DFT results

As measured, ZnS (phase not stated) has a formation enthalpy of -201 kJ/mol (298 K). According to WC, wurtzite ZnS in P63mc (remark: doubtful: it includes the strain energy of another functional's geometry) has an enthalpy of formation of -0.82 eV per atom. At the PBE+D3(BJ) level, trigonal Se in P3<sub>2</sub>21 ((0001) plane strained biaxially by +1%) shows a relative change in the (0001) interplanar spacing of -0.494 %. According to DFT (LDA), Nb2WMoSe8 in Pmm2 (remark: doubtful: it includes the strain energy of another functional's geometry) has an enthalpy of formation of -0.77 eV per atom. According to DFT-PBE, ordered Sc<sub>0.5</sub>In<sub>0.5</sub>N in R-3m (ε<sub>biax</sub> = +3% in the (10-10) plane, all other strains zero) has a calculated direct gap E<sub>g</sub>,dir of 1.547 eV. According to MACE-MPA-0 (machine-learned potential), La2ZnZr3O10 in I-4m2 has a V/N of 14.7 Å³/atom. Measurements on Si3N4 (amorphous) find an electron mass of 0.5 m_e (film, approximate value). According to GFN1-xTB (tight binding), α-Si<sub>3</sub>N<sub>4</sub> (uniaxial strain ε = -1.2% along [0001]) has a conduction-band effective mass of 0.85 m₀. According to PET-OMAD-S (machine-learned potential), As2 Cu4 K1 in R-3m ((0001) plane strained biaxially by +1.5%) has a V/N of 17.9 Å³/atom. At the DFT-PBEsol level, WC-type TaN (ε<sub>biax</sub> = -3% in the (0001) plane, all other strains zero) shows a D(E) averaged from about 0.2 eV below to about 0.2 eV above E<sub>F</sub> of 0.032 states/eV per atom, an E(ε) − E(0) of 59.27 meV atom⁻¹ and a half-trace of the in-plane stress tensor (compression negative) of -31.03 GPa. At the DFT-PBE level, Cu2 Hf1 O4 Zn1 in P-3m1 shows a net magnetic moment μ of 0.03 μ_B/atom. At the GFN1-xTB (tight binding) level, Co3 Ni1 Si8 in I4/mmm ((001) plane strained biaxially by -2%) shows a V/N of 13.7 Å³/atom. According to MEAM (force field), hcp Ir in P63/mmc (-2% biaxial strain in the (0001) plane) has an E(ε) − E(0) of 32.53 meV atom⁻¹ and a half-trace of the in-plane stress tensor (compression negative) of -19.40 GPa. Experiment gives Cu1 In1 Se2 (I-42d) a formation enthalpy of -200 kJ/mol. At the MACE-MPA-0+D3(BJ) (machine-learned potential) level, Cu1 In1 Se2 in P-4m2 shows an enthalpy of formation of -0.41 eV per atom.